Q: What does GGA-PBEsol give for Cu6Al5 (space group C2/c)?
A: The shortest distance from Cu to its first shell of neighbours is 2.430 Å and the longest distance from Cu to its first shell of neighbours is 2.669 Å.

Q: What does GGA-PBE give for Hf4AuCu (space group C2/m)?
A: The shortest distance from Cu to its first shell of neighbours is 2.890 Å and the longest distance from Cu to its first shell of neighbours is 3.219 Å.

Q: What does GGA-PBEsol give for NiCu3 (space group C2/m)?
A: The shortest distance from Cu to its first shell of neighbours is 2.483 Å and the longest distance from Cu to its first shell of neighbours is 2.515 Å.

Task: estimate the GGA-PBEsol result for ScCu2InO4 (space group C2/m) (remark: doubtful).
Answer: shortest distance from Cu to its first shell of neighbours 1.817 Å and longest distance from Cu to its first shell of neighbours 1.824 Å

Q: What does GGA-PBEsol give for Cs2CuSbF6 (space group P4/mmm) (at 10 gigapascals) (remark: doubtful)?
A: The shortest distance from Cu to its first shell of neighbours is 2.094 Å.

Task: estimate the GGA-PBEsol result for CuGaW2O8 (space group P2).
Answer: shortest distance from Cu to its first shell of neighbours 2.045 Å and longest distance from Cu to its first shell of neighbours 2.182 Å

Q: What does r²SCAN give for Ag5CuSn2 (space group Pm)?
A: The shortest distance from Cu to its first shell of neighbours is 2.797 Å and the longest distance from Cu to its first shell of neighbours is 3.093 Å.

Task: estimate the GGA-PBE result for RuCo2Cu (space group Cm).
Answer: shortest distance from Cu to its first shell of neighbours 2.538 Å and longest distance from Cu to its first shell of neighbours 2.645 Å

Task: estimate the GGA-PBEsol result for Hf4AgCu (space group C2/m).
Answer: shortest distance from Cu to its first shell of neighbours 2.844 Å and longest distance from Cu to its first shell of neighbours 3.175 Å

Task: estimate the GGA-PBEsol result for Cu2CdSnO4 (space group C2/m) (+2% biaxial (001) strain at constant perpendicular cell length) (remark: doubtful).
Answer: shortest distance from Cu to its first shell of neighbours 1.872 Å and longest distance from Cu to its first shell of neighbours 1.882 Å

Task: estimate the GGA-PBEsol result for η2-AlCu (space group C2/m).
Answer: shortest distance from Cu to its first shell of neighbours 2.382 Å and longest distance from Cu to its first shell of neighbours 2.766 Å